Simulation summary

Formula & Space group & System & Method & Remark & Result \\
\hline
tetragonal CaNi$_{2}$As$_{2}$ & I4/mmm & r2SCAN-relaxed structure & r²SCAN + spin-orbit coupling + Boltzmann transport with a constant mean free path & the same calculation in r2SCAN missed its lab check & apparent carrier density from the size of the mean Hall coefficient at 295 K 6.28 ×10²² cm⁻³; Hall mobility at 295 K per nm of mean free path 0.805 cm²/(V s) \\
rutile tin(IV) oxide & - & N atom occupying an O lattice site (N$_{\mathrm{O}}$), q = -1, without phonon-carrier scattering, orientational average & PBEsol (partly with r²SCAN force constants) + T-matrix and Boltzmann transport & the same calculation in r2SCAN missed its lab check on dopants that give free carriers; the defect's scattering is probably a little low & lattice thermal conductivity at 300 K (1e17 defects/cm³) 38.4 W/(m K); lattice thermal conductivity at 300 K (1e18 defects/cm³) 38.3 W/(m K); lattice thermal conductivity at 300 K (1e19 defects/cm³) 38.1 W/(m K); lattice thermal conductivity at 300 K (1e20 defects/cm³) 36.1 W/(m K); lattice thermal conductivity at 300 K (1e21 defects/cm³) 26.8 W/(m K) \\
the aqueous cleavage of the Ge-Si bond of GeH(SiH3)(OH)-SiH3 (a cluster model of SiGe) by F⁻ & - & 3 further explicit waters, etchant at 1 mol/L, direct path with no adduct & r²SCAN-D4/SMD//B3LYP-D4 & this method missed its lab check; no saddle was found, so a constrained structure stands in for it & Gibbs energy of the first transition state relative to the separated reactants (Ge-F forms and Ge-Si breaks, 25 °C) 134.8 kJ/mol \\
polar o-ZrO$_{2}$ with 12.5% of the cations replaced by La, placed by filling adjacent cation planes normal to its b axis in turn, and 3.12% of the O sites vacant for compensation & - & free of stress, Zr$_{28}$La$_{4}$O$_{62}$ per cell, easiest unconstrained route found for 180° polarization switching in 32 formula units & r²SCAN+rVV10 & not checked against measurements & switching barrier 34.3 meV per formula unit \\
amorphous phase of In-Ga-Zn-O with 2:3:1 cation stoichiometry & - & O atom (bonded to 2 Ga and 2 Zn; 3.46 Å from the defect) at an O vacancy holding one H (charge -1; as H on metal; the missing O was bonded to 1 In, 2 Ga and 1 Zn; nearest metals Zn at 1.5 Å, Ga at 1.8 Å, Ga at 2.1 Å, Zn at 2.6 Å and In at 3.6 Å) & LAK on r²SCAN geometries & such values missed their lab check; a learned potential made the glass; metals trap two of the electrons, and in HSE06 such forms are almost never as stable as charge +1 & quadrupole coupling C_Q of ¹⁷O -3.14 MHz \\
pair of neutral H and Ir atoms in vacuum & - & unrestricted formalism, lowest electronic state obtained & scalar-relativistic r²SCAN & - & expectation value of S² (0.07 Å apart) 2.00; expectation value of S² (0.1 Å apart) 2.00; expectation value of S² (0.125 Å apart) 2.00; expectation value of S² (0.15 Å apart) 2.00; expectation value of S² (0.2 Å apart) 2.00; expectation value of S² (0.25 Å apart) 2.00 \\
O interstitial in amorphous In-Ga-O (In:Ga = 1:1) & - & site relaxing to a peroxide at q = 0, d(O–Ga) = 2.00 Å and d(O–In) = 2.16 Å on the first O, d(O–In) = 2.22, 2.34, 2.53 Å on the second & HISS & a learned potential made the glass; not checked against measurements, and a related check on crystals missed; a single hole may be bound too weakly; one site in one model & effective correlation energy U -0.71 eV \\
amorphous phase of In-Ga-Zn-O with 1:3:2 cation stoichiometry & - & Ga atom (with a share of the trapped electrons; neighbours O at 1.86, 1.89 and 1.90 Å; nearest metal Ga at 2.51 Å; 1.6 Å from the defect) at an O vacancy (charge 0; the missing O was bonded to 1 In and 2 Ga; nearest metals Ga at 1.5 Å, Ga at 1.6 Å, In at 2.7 Å, Zn at 3.3 Å and In at 3.5 Å) & LAK ΔSCF on r²SCAN geometries & not checked against measurements; a learned potential made the glass & core-level Ga 2p binding-energy shift (relative to its element's mean in the defect-free film) -0.15 eV \\
baddeleyite (zirconium(IV) oxide) & - & S atom occupying an O lattice site (S$_{\mathrm{O}}$), O site type: 3 × Zr at mean 2.09 Å, spin polarization 1 μB at q = +5 and 0 μB at q = +4, metastable minimum used for q = +4 & HISS & it has rearranged away from the named sites; one charge is never the lowest (negative U); an unsure charge correction; such values missed their lab check & emission width at 0 K (electron capture at charge +5) 0.59 eV \\
aqueous conversion of [Zn(C2HO4)(H2O)4]⁺ (octahedral, singlet, ligand bound by 2 carboxyl O, protonated at carboxyl O) to [Zn(C2HO4)(H2O)5]⁺ (octahedral, singlet, ligand bound by 1 carboxyl O, protonated at carboxyl O) & - & balanced by liquid water; ligand, in any protonation state: oxalate & PBE0-D3(BJ)/SMD//B3LYP-D4 with no outer waters & not checked against measurements & standard Gibbs energy change at 25 °C 5.9 kJ/mol \\
Al adatom at a close-packed Cu(100) step & - & - & DFT (PBEsol) & the same calculation in r2SCAN+rVV10 missed its lab check on metal adatoms & adsorption energy at the step's foot, from the free atom (negative if bound) -4.293 eV \\
tetragonal CuAu & P4/mmm & (100) antiphase boundary, R = 1/2[011] & RPBE on r²SCAN geometries & the same calculation in r2SCAN missed its lab check & fault energy 60.9 mJ/m² \\